DFT results

The (111) extrinsic stacking fault in aluminum arsenide (AlAs) (F-43m) was studied in PBEsol on r2SCAN geometries, where its electron potential-energy step across the fault, towards the cation face equals 0.048 eV. The (111) nanotwin three interplanar spacings thick in gallium phosphide (GaP) (F-43m) (both boundaries taken together) was studied in HSE06 on r2SCAN geometries, where its electron potential-energy step across the fault, towards the cation face equals -0.001 eV. Within LDA on r2SCAN geometries, the intrinsic stacking fault on (111) in ZnTe (F-43m) (under 2% tensile biaxial strain in the plane) is found to have an electron potential-energy step across the fault, towards the cation face of -0.019 eV. The I2 stacking fault on (0001) in BeO (P63mc) was studied in PBEsol on r2SCAN geometries, where its electron potential-energy step across the fault, towards the cation face equals -0.268 eV. Within LDA on r2SCAN geometries, the (0001) I2 intrinsic stacking fault in zinc oxide (ZnO) (P63mc) (2% in-plane biaxial compression) is found to have an electron potential-energy step across the fault, towards the cation face of -0.087 eV. The (111) ISF in silicon carbide (SiC) (F-43m) was studied in LDA on r2SCAN geometries, where its electron potential-energy step across the fault, towards the cation face equals 0.243 eV. Within LDA on r2SCAN geometries, the (0001) I2 intrinsic stacking fault in indium nitride (InN) (P63mc) (normal strain of −3% across the plane (negative = compressive), σ_⊥ held at the resulting value and its work included) is found to have an electron potential-energy step across the fault, towards the cation face of -0.238 eV. Within HSE06 on r2SCAN geometries, the (111) ISF in indium arsenide (InAs) (F-43m) (2% in-plane biaxial compression) is found to have an electron potential-energy step across the fault, towards the cation face of 0.017 eV. The I3 (T2) stacking fault on (0001) in GaAs (P63mc) was studied in PBEsol on r2SCAN geometries, where its electron potential-energy step across the fault, towards the cation face equals 0.003 eV. The (111) ISF in boron arsenide (BAs) (F-43m) (3% tensile strain normal to the plane, including the work done against the constant normal stress) was studied in PBEsol on r2SCAN geometries, where its electron potential-energy step across the fault, towards the cation face equals -0.038 eV. Within LDA on r2SCAN geometries, the (0001) I2 intrinsic stacking fault in gallium nitride (GaN) (P63mc) (3% tensile strain normal to the plane, including the work done against the constant normal stress) is found to have an electron potential-energy step across the fault, towards the cation face of -0.120 eV. The inclusion of four hexagonally stacked layers on (111) in ZnS (F-43m) (both faces together) was studied in LDA on r2SCAN geometries, where its electron potential-energy step across the fault, towards the cation face equals 0.014 eV. The coherent twin boundary on (111) in CdTe (F-43m) (a rotation twin) was studied in HSE06 on r2SCAN geometries, where its electron potential-energy step across the fault, towards the cation face equals 0.008 eV. Within HSE06 on r2SCAN geometries, the (111) ISF in gallium antimonide (GaSb) (F-43m) (3% tensile strain normal to the plane, including the work done against the constant normal stress) is found to have an electron potential-energy step across the fault, towards the cation face of -0.016 eV. The four-layer hexagonal inclusion on (111) in beryllium selenide (BeSe) (F-43m) (both boundaries taken together) was studied in HSE06 on r2SCAN geometries, where its electron potential-energy step across the fault, towards the cation face equals -0.020 eV. The (111) ISF in indium antimonide (InSb) (F-43m) (2% in-plane biaxial compression) was studied in PBEsol on r2SCAN geometries, where its electron potential-energy step across the fault, towards the cation face equals -0.013 eV. Within PBEsol on r2SCAN geometries, the four-layer hexagonal inclusion on (111) in cadmium sulfide (CdS) (F-43m) (both boundaries taken together) is found to have an electron potential-energy step across the fault, towards the cation face of 0.130 eV. Within LDA on r2SCAN geometries, the coherent twin boundary on (111) in BP (F-43m) (a rotation twin) is found to have an electron potential-energy step across the fault, towards the cation face of -0.049 eV. Within HSE06 on r2SCAN geometries, the extrinsic stacking fault on (0001) in AlN (P63mc) is found to have an electron potential-energy step across the fault, towards the cation face of -0.859 eV. Within LDA on r2SCAN geometries, the intrinsic stacking fault on (111) in ZnSe (F-43m) (under 2% tensile biaxial strain in the plane) is found to have an electron potential-energy step across the fault, towards the cation face of 0.019 eV. Within LDA on r2SCAN geometries, the CTB on (111) in boron nitride (BN) (F-43m) (ortho-twin, ε_⊥ = −3%, work term at constant σ_⊥ included) is found to have an electron potential-energy step across the fault, towards the cation face of 0.040 eV.